Calculated properties

We ran r2SCAN on Au14CuIn (Amm2) and found that its lattice constant a is 9.470 Å, its lattice constant b is 5.855 Å and its lattice constant c is 10.07 Å.